{"formula": "gaseous isopropoxodimethylindium (InMe2(OiPr))", "case": "C atom (bonded to H, O and 2 C), molecule in vacuo", "xc": "r2SCAN on r2SCAN+rVV10 geometries", "Bader charge of C (ground state) [e]": 0.61, "Bader charge of C (with the core hole, counting its charge) [e]": -0.53}
{"formula": "TiCl4 + CH3OH → Ti(CH3O)Cl3 + HCl protolysis transition state in the gas phase", "case": "singlet-state reaction", "xc": "ωB97X-D3(BJ)", "Ti-Cl distance (breaking bond) [Å]": 2.67, "Ti-Cl Mayer bond order (breaking bond)": 0.49, "H-O distance (breaking bond) [Å]": 1.28, "H-O Mayer bond order (breaking bond)": 0.31, "Ti-O distance (forming bond) [Å]": 1.88, "Ti-O Mayer bond order (forming bond)": 0.74}
{"formula": "α-quartz silica", "case": "vacancy on the Si sublattice next to a C-for-Si substitution, charge 0, C1 symmetry, local vibrational mode: the 2nd highest of 5, in a phonon gap", "xc": "PBEsol at r2SCAN's lattice", "remark": "its lab check passed, but had no case like this; may depend on the cell's size and k-points", "harmonic wavenumber [cm-1]": 960}
{"formula": "HI on Si-terminated NbSi2(10-12)", "xc": "rev-vdW-DF2", "zero-point energy change on adsorption [eV]": 0.03, "net Bader charge on the adsorbate [e]": 0.01, "work function change on adsorption (one adsorbate per 1.53 nm²) [eV]": -0.36, "highest harmonic wavenumber of the adsorbate [cm-1]": 1942}
{"formula": "gas-phase reaction HfI4 + SiH(OSiH3)3 → HfHI3 + SiI(OSiH3)3", "case": "second reactant: a molecular model of a hydride; surface modeled: silica", "xc": "r2SCAN-D4//ωB97X-D3(BJ)", "remark": "not checked against measurements; the saddle lies below the separated products; another of the model's groups binds in the highest saddle, which may lie too low", "activation enthalpy at 298 K (from separated reactants, singlet path) [kJ/mol]": 65.0}
{"formula": "hexagonal lanthanum oxide", "case": "interstitial N, Δμ_i = 0 for all elements, relative to the elemental phases", "xc": "hybrid DFT (HSE06)", "remark": "a lower state may be missing; not checked against measurements", "formation energy with Fermi level at valence band top (charge -1) [eV]": 6.16}
{"formula": "reaction TaCl2(NH2)(g) + e⁻ → TaCl2(g) + NH2⁻(g)", "xc": "r2SCAN-D4//ωB97X-D3(BJ)", "remark": "not checked against measurements; a ground state's spin is unsure", "thermochemical threshold energy at 0 K [eV]": 3.85}
{"formula": "a-Ga-Zn-O (Ga:Zn = 2:1) containing an H_i defect", "case": "structure 1, 168 atoms per cell", "xc": "HISS + transition-state theory with r2SCAN prefactors", "remark": "a learned potential made the glass; the activation energy is too high, to judge by measurements; the highest saddle's energy is only estimated", "log10 of the defect's diffusivity in cm²/s (charge +1, at 100 °C)": -21.3, "log10 of the defect's diffusivity in cm²/s (charge +1, at 200 °C)": -16.8, "log10 of the defect's diffusivity in cm²/s (charge +1, at 300 °C)": -13.8, "log10 of the defect's diffusivity in cm²/s (charge +1, at 400 °C)": -11.7}
{"formula": "amorphous InGaZnO4 generated with a cooling rate of 3 K/ps", "case": "O atom (bonded to 1 In and 2 Ga; 3.22 Å from the defect) at an O vacancy (charge 0; the missing O was bonded to 3 In; nearest metals In at 1.9 Å, In at 2.0 Å, In at 2.1 Å, Zn at 2.9 Å and Ga at 3.4 Å)", "xc": "LAK on r2SCAN geometries", "remark": "such values missed their lab check; a learned potential made the glass", "quadrupole coupling C_Q of ¹⁷O [MHz]": 5.03}
{"formula": "an extra Cu atom in amorphous Ta50Si20N30", "case": "relaxed from the largest voids, mean over sites", "xc": "DFT (r2SCAN)", "remark": "a learned potential made the glass", "Bader charge of Cu (at rest) [e]": -0.45, "Bader volume of Cu (at rest) [Å³]": 13.3, "magnetic moment of Cu (at rest) [μB]": 0.0, "distance from Cu to its nearest atom (at rest) [Å]": 2.18}
{"formula": "clean Ru(0001) surface", "case": "reaction Ru(cymene)(chd) → C16H21Ru* + H* (by C-H scission; Ru(cymene)(chd) = (1,3-cyclohexadiene)(p-cymene)ruthenium) at a full inhibitor layer of aniline (bound by aniline → C6H6N* + ½ H2; 1.9 per nm²), less one molecule per cell,, cell footprint 1.57 nm², gas pressure set to 10 Pa", "xc": "transition-state theory on r2SCAN+rVV10", "remark": "not checked against measurements; a higher saddle may lie on the way; with estimated vibrations", "log10 of the reverse rate constant in s⁻¹ (250 °C)": 11.0, "log10 of the reaction probability per collision (250 °C)": 0.0}
{"formula": "sellaite (magnesium fluoride)", "case": "S-for-F substitution", "xc": "DD-RSH-CAM", "remark": "this method missed its lab check on levels", "zero phonon line (hole capture at charge -1) [eV]": 9.09, "relaxation energy (hole capture at charge -1) [eV]": 2.11, "mean phonon energy (hole capture at charge -1) [meV]": 49, "lower bound on the Huang Rhys factor (hole capture at charge -1)": 43.1, "classical barrier to nonradiative capture (hole capture at charge -1) [eV]": 5.77, "emission peak if radiative (hole capture at charge -1) [eV]": 6.98}
{"formula": "gaseous CrO2H2", "case": "name: dihydridodioxochromium", "xc": "ωB97M-V//ωB97X-D3(BJ)", "remark": "not checked against measurements; unsure, as CCSD(T) disagrees; the double hybrid and the other functionals disagree", "vertical ionization energy [eV]": 12.09, "adiabatic ionization energy (the cation is rearranged) [eV]": 7.76, "vertical electron affinity [eV]": 2.80, "adiabatic electron affinity [eV]": 3.39, "anion vertical detachment energy [eV]": 3.77}
{"formula": "otherwise H-saturated Si(111)", "case": "reaction GeCl4(g) → GeCl3* + Cl* (dissociative adsorption) at two neighbouring top atoms (bare Si and bare Si), lateral cell area of 1.15 nm²", "xc": "r2SCAN+rVV10", "Ge-Si distance at the transition state (a bond that the reaction forms) [Å]": 4.15, "Cl-Si distance at the transition state (a bond that the reaction forms) [Å]": 2.63, "Ge-Cl distance at the transition state (a bond that the reaction breaks) [Å]": 2.27, "lower bound on the transition state's imaginary frequency [cm-1]": 148}
{"formula": "Br substituting for S in free-standing monolayer GaS", "xc": "dielectric-dependent range-separated hybrid r2SCAN", "most stable charge with Fermi level in mid gap [e]": 1, "highest stable charge [e]": 1, "lowest stable charge [e]": -1}
{"formula": "gas-phase reaction AlH2(hmds) → AlH + SiMe3(NHSiMe3)", "case": "hmds: bis(trimethylsilyl)amido", "xc": "transition-state theory on r2SCAN-D4//PBE0-D3(BJ)", "remark": "not checked against measurements", "log10 of the high-pressure rate constant in s⁻¹ (200 °C)": -17.1, "log10 of the high-pressure rate constant in s⁻¹ (300 °C)": -11.7, "log10 of the high-pressure rate constant in s⁻¹ (400 °C)": -8.0}
{"formula": "Al adatom on the Al/Ru-terminated (110) surface of Os2Al3-type Ru2Al3", "case": "unreconstructed", "xc": "DFT (PBEsol)", "remark": "not checked against measurements; this ideal face wouldn't be stable in equilibrium; uses lower magnetic states in which it wasn't relaxed", "effective formation energy (against the bulk, stoichiometric crystal at 300 °C) [eV]": -0.03}
{"formula": "amorphous indium gallium zinc oxide with an atomic ratio of In:Ga:Zn = 2:3:1", "case": "O atom (bonded to 2 In and 2 Ga; 4.00 Å from the defect) at interstitial H (charge -1; as a hydroxyl; nearest metals Ga at 2.3 Å, Ga at 2.4 Å, Ga at 2.5 Å, In at 2.5 Å and In at 2.8 Å)", "xc": "DFT (r2SCAN)", "remark": "such values missed their lab check; a learned potential made the glass; it may ionize in a larger cell; metals trap two of the electrons, and in HSE06 such forms are almost never as stable as charge +1", "quadrupole coupling C_Q of ¹⁷O [MHz]": -2.26, "field-gradient asymmetry η": 0.67}
{"formula": "amorphous Al2O3 with a surface OH density of 7.2 nm⁻²", "case": "C atom (in C2H5; bonded to 3 H and C) of reacted ZnEt2 (split into C2H5Zn (on O) and C2H5 (on Al)), at a coverage of 0.45/nm²", "xc": "r2SCAN ΔSCF on r2SCAN+rVV10 geometries", "remark": "its lab check passed, but had no case like this; one small patch, and a learned potential made the glass; the surface is metastable, as it has a lower form; other products may be lower", "core-level C 1s binding energy (from the vacuum level of the adsorbate-free surface, calibrated to one measured line) [eV]": 289.45}
{"formula": "hafnon (hafnium silicate)", "case": "B-for-O substitution", "xc": "r2SCAN with HSE06 band edges", "remark": "a charge may not be stable; the host's gap may be too narrow", "transition level above valence band (+1/0) [eV]": 4.53, "transition level below conduction band (+1/0) [eV]": 2.71, "transition level above valence band (0/-1) [eV]": 4.55, "transition level below conduction band (0/-1) [eV]": 2.69}
{"formula": "self-adatom on the (210) surface of face-centered cubic copper", "case": "unreconstructed", "xc": "DFT (r2SCAN)", "remark": "not checked against measurements; this ideal face wouldn't be stable in equilibrium", "formation energy (against the bulk) [eV]": 0.01}
{"formula": "NiAl", "sg": "Pm-3m", "case": "Ta on Ni's site at the antiphase boundary on (112), with a shift of 1/2[11-1]", "xc": "DFT (r2SCAN)", "Bader charge of Ta (on the site nearest the fault plane) [e]": -0.66, "distance from Ta to its nearest atom (on the site nearest the fault plane) [Å]": 2.516, "Bader charge of Ta (far from the fault) [e]": -1.59, "distance from Ta to its nearest atom (far from the fault) [Å]": 2.599, "relaxation volume (far from the fault) [Å³]": 12.0}
{"formula": "gaseous BiI2", "case": "name: bismuth diiodide", "xc": "r2SCAN-D4//ωB97X-D3(BJ)", "remark": "not checked against measurements", "vertical ionization energy [eV]": 7.61, "adiabatic ionization energy [eV]": 7.70, "adiabatic electron affinity [eV]": 2.62}
{"formula": "aqueous conversion of [CeF3(H2O)3] (distorted octahedral, doublet) to [CeF3(H2O)2] (trigonal bipyramidal, doublet)", "case": "balanced with H2O(l)", "xc": "PBE0-D3(BJ)/SMD//B3LYP-D4 with no outer waters", "remark": "not checked against measurements", "standard Gibbs energy change at 25 °C [kJ/mol]": -4.5}